HISS + one-dimensional multiphonon theory with HSE06 coupling run on monoclinic HfO2 [P21/c], vanadium (V, which isn't a vacancy) on Hf's site, net spin 2 μB at charge -1 and 3 μB at charge -2 (remark: other routes probably dominate; such values missed their lab check badly, and real capture can be far faster) finished: electron trapping cross-section at 300 K, direct multiphonon mechanism, trap charge -1 before capture = 1e-18 cm²
r2SCAN + one-dimensional multiphonon theory with HSE06 coupling run on 4H-carborundum [P6_3mc], Cu_Si center, Si(h) site, total magnetization 2 μ_B (q = -1) and 1 μ_B (q = -2) (remark: from an extrapolated curve; other routes probably dominate; such values missed their lab check badly, and real capture can be far faster) finished: electron trapping cross-section at 300 K, direct multiphonon mechanism, trap charge -1 before capture = 9e-21 cm², hole capture cross section by direct multiphonon emission at 300 K for the defect in charge state -2 = 8.4e-22 cm²